La3RhAg2In3 (P31m), neutral La vacancy, 27-atom cell, from the pure elements by r2SCAN meta-GGA => defect formation energy 2.76 eV
Se3 Sr1 (P4̄2₁m) by DFT (PBEsol) => shear modulus (VRH average) 26.26 GPa, E_VRH 64.82 GPa, c11 69.37 GPa, c12 39.58 GPa, c13 19.69 GPa, c33 71.05 GPa
Al1 Au2 Hg1 Sc4 (C2/m) by HSE06 hybrid DFT => average volume per atom 20.1 A^3/atom
As1 P1 Sc2 (R3̄m), N at the P position, substitution level 1/13 by r2SCAN meta-GGA => DOS within ~0.4 eV of EF 0.127 states/eV per atom
4H(b)-tantalum(IV) selenide, Hf at the Ta position (site 2 of 2), substitution level 1/12 by DFT-LDA => DOS within ~0.4 eV of EF 0.585 states/eV per atom
PuOF (plutonium(III) oxyfluoride) (P4/nmm), (100) face, 7.8 Å slab by DFT (PBEsol) (remark: doubtful) => DOS within ~0.2 eV of EF 1.561 states/eV per atom, spin polarisation near the Fermi level 100 %
Hf1 N4 Ti2 Zr1 (P4mm) by r2SCAN meta-GGA => average volume per atom 10.8 A^3/atom
C22 Ge2 Si15 Zr9 (Cm), distant pair by r2SCAN meta-GGA (remark: doubtful: the cells may differ in a second way, such as a distortion that only some of them made, so their differences needn't come from the stated change) => pair interaction energy (negative = attractive) -0.692 eV
B2 C1 Lu1 (Pbam), neutral vacancy on the Lu sublattice, 32-atom simulation cell, with respect to the elemental phases by rev-vdW-DF2 (remark: doubtful: it includes the strain energy of another functional's geometry) => defect formation energy 4.24 eV
arsenopyrite-type rhodium diphosphide (100) (P2₁/c), 5.3 Å slab by PBEsol+DMFT => max. long-lived d moment (PM state) 0.052 μB, maximum equal-time d-shell moment 1.202 μB, quasiparticle mass enhancement factor m*/mb 1.035
La2AgAl7 (P-4m2), neutral La interstitial, 30-atom cell by r2SCAN meta-GGA => maximum host-atom displacement Δr_max 1.716 angstrom
Hf2 O6 Pb1 Sr1 (Amm2) by PBEsol0 => calculated largest Eg near the Fermi energy 5.279 eV, calculated highest occupied to lowest unoccupied eigenvalue gap 5.279 eV